Simulation summary

Crystal  Space group  System  Theory  Remark  Result
BeCd4Te5  I-4  -  DFT-r2SCAN  -  atomic volume 32 Å^3/atom
YFe2Al2 intermetallic  I4/mmm  spin polarisation off  DFT-PBEsol  -  N(E) within ~0.4 eV of EF 1.147 states/eV per atom; energy difference E − E(FM start) 18.77 meV per Fe atom
As6Ba4BiCu8Sn  I-42m  -  DFT-PBEsol  -  atomic volume 20 Å^3/atom
lutetium selenide (LuSe2)  Pmmn  under uniaxial strain of +3% in the [100] direction  DFT-PBEsol  doubtful: the cells may differ in a second way, such as a distortion that only some of them made, so their differences needn't come from the stated change  avg. NN distance rNN 2.790 Å; minimum first-shell coordination distance d_min of Lu 2.853 Å; d_max from Lu to its first coordination shell 3.033 Å